* cyclo[CCH2CH2CHCHCH2CH2CH]* + * → cyclo[CCH2CH2CCHCH2CH2CH]* + H* over Ir(211): optB88-vdW//rev-vdW-DF2 (remark: the same calculation in rev-vdW-DF2 missed its lab check) activation energy (E_a) relative to the adsorbed reactant state 0.30 eV
* NiSi (nickel monosilicide) (space group Pnma), vacancy-assisted Sn migration, Si-site species + V_Si pair, cell setting with b < a < c: PBEsol on r²SCAN geometries (remark: not checked against measurements; an upper bound; activation energies built on it missed their lab check) migration energy along [010] 1.60 eV, upper bound on the migration barrier for three-dimensional diffusion 1.88 eV, highest transition-state energy among the impurity hops, referenced to the ground-state impurity–vacancy complex 0.58 eV
* cluster of 4 In atoms on α-cristobalite SiO2(101) with 4.9 surface F per nm², best structure from the search, no reaction with the substrate: GGA-PBEsol (remark: the same calculation in r2SCAN+rVV10 missed its lab check; rests on an intact structure that is metastable against reacting with the surface) detachment energy of one atom to an isolated adatom 2.06 eV
* wurtzite Al0.67Sc0.33N with Ca on 6.25% of the cation sites and compensating vacancies on 2.08% of the N sites, stress-free, one quasi-random Al29Sc16Ca3N47 cell, single domain: HSE06 (remark: not checked against measurements) e33 2.52 C m⁻², e31 -0.60 C m⁻², e15 -0.31 C m⁻², effective e31 of a clamped film -2.15 C m⁻²
* reaction 2 Ru(dmbd)(CO)3(g) + 3 SiCl4(g) + 4 H2(g) → Ru2Si3(s) + 4 CH3CCH(g) + 6 CO(g) + 12 HCl(g), dmbd: 2,3-dimethylbutadiene: ωB97M(2) with measured sublimation enthalpies and rev-vdW-DF2's formation energy of the solid (remark: the same calculation in ωB97M-V missed its lab check) reaction enthalpy ΔH at T = 298 K 17.33 eV
* the reaction Rh(MeCp)(chd)* → Rh(cyclo[C(CH2)CHCHCHCH])(chd)* + H* on Rh(111), chd: 1,3-cyclohexadiene: RPBE//rev-vdW-DF2 (remark: this method puts whole depositions too far uphill) Δ_rE for separately adsorbed species -1.04 eV
* Ti(NH3)Br3(ad) → Ti(HBr)(NH2)Br2(ad) on TiN(100) (N/Ti-terminated): optB88-vdW//rev-vdW-DF2 (remark: the same calculation in rev-vdW-DF2 missed its lab check; further bonds break past the saddle) activation energy (E_a) relative to the adsorbed reactant state 1.87 eV
* RhSn (space group P2_13), crystal structure from r2SCAN: PBEsol + Boltzmann transport with a constant mean free path (remark: not checked against measurements) transverse orbital magnetoresistance ratio averaged over three axes for field times mean free path of 100 T nm 2.3 %, transverse orbital magnetoresistance ratio averaged over three axes for field times mean free path of 1000 T nm 110 %, orbital Δρ/ρ (B ∥ I, three-axis average, Bℓ = 100 T nm) 0.48 %, orbital Δρ/ρ (B ∥ I, three-axis average, Bℓ = 1000 T nm) 11 %
* Al,F-codoped polar orthorhombic Hf0.5Zr0.5O2 (Pca2₁) with Al on 12.5% of cation sites and F on 6.25% of anion sites, fully relaxed, one Hf14Zr14Al4O60F4 special quasirandom structure (SQS), single-domain, x_1 along the long axis and x_3 along P, with P referenced to fluorite: r²SCAN+rVV10 (remark: not checked against measurements; a more distorted form of the stress-free polar phase is lower) e33 -1.72 C m⁻², e31 -2.62 C m⁻², e32 -1.76 C m⁻², e15 -0.54 C m⁻², e24 0.60 C m⁻²
* CuAl2 (space group I4/mcm), jump of one host Cu atom into a neighboring Cu vacancy, 2.4 Å jump with fractional vector 0, 0, -0.5: r²SCAN (remark: not checked against measurements) activation barrier for the jump 0.85 eV
* ZnInGaO4 (indium gallium zinc oxide) (space group R3m), V_Zn, ordered approximant, 1e20 defects/cc, each with charge -2, excl. free-carrier scattering, directional avg.: HSE06 (partly with r²SCAN force constants) + T-matrix and Boltzmann transport (remark: the same calculation in r2SCAN missed its lab check on dopants that give free carriers; the defect's scattering is probably a little low; the real, disordered material conducts heat much less well; a lower structure may have been missed; this charge state may not be the stable one) lattice thermal conductivity (T = 300 K, boundary mean free path Λ_b = 20 nm) 4.78 W/(m K), lattice thermal conductivity (T = 300 K, boundary mean free path Λ_b = 100 nm) 7.79 W/(m K), lattice thermal conductivity (T = 300 K, boundary mean free path Λ_b = 1000 nm) 12.9 W/(m K)
* bare Ru(0001), reaction RuO4 → RuO3* + O* at a full inhibitor layer of pyridine (bound by pyridine → pyridine*; 2.5 per nm²), 1.57 nm² cell, gas at 10 Pa: transition-state theory on optB88-vdW//r²SCAN+rVV10 (remark: not checked against measurements; an unconfirmed saddle; its electronic state is in doubt; other bonds change too; with estimated vibrations) log10(k_−1/s⁻¹) for the reverse step at 250 °C 9.8, log10 of the reaction probability per surface collision at 250 °C 0.0